Simulation summary

crystal & symmetry & system & method & remark & result \\
\hline
Ru-Co compound Ru$_2$Co$_5$ & R$\bar{3}$m & (10$\bar{1}$1) surface, 11.0 Å film & DFT (r2SCAN) & - & ⟨d$_{NN}$⟩ 2.457 Å; film thickness t from the outermost nuclear positions 10.41 Å; separation of the closest pair of atoms 2.395 Å \\
Ta-Rh-Pd compound Ta$_5$Rh$_4$Pd & P4/mmm & - & hybrid DFT (HSE06) & - & calculated bandgap 0.00 eV \\
Cd$_3$Mg$_2$S$_2$Se$_3$ & Cm & - & DFT-PBEsol & - & calculated E$_g$ (direct) 1.155 eV \\
Ba-Sr-Pd compound BaSr$_3$Pd & Pm$\bar{3}$m & - & r2SCAN+SOC & - & formation enthalpy -0.27 eV/atom \\
Fe-Co-Ni compound FeCoNi$_2$ & Pm & - & MACE-MPA-0 (machine-learned potential) & doubtful: it relaxed to a cell whose proportions differ from the given one's by over 8% & atomic volume 11.2 Å³/atom \\
Hf-Ag compound HfAg$_3$ & P4/nmm & (1 0 0) surface, 6.4 Å film & SG4 & doubtful: it includes the strain energy of another functional's geometry & surface energy γ 1.55 J m-2 \\
MgSc2Au4In & R-3m & - & SOGGA & - & mean density of states in a window of roughly ±0.2 eV centred on E$_F$ 0.474 states/eV per atom \\
Cu3Au-type Ir$_3$Nb & - & - & DFT (r2SCAN) & - & mean density of states in a window of roughly ±0.4 eV centred on E$_F$ 0.391 states/eV per atom \\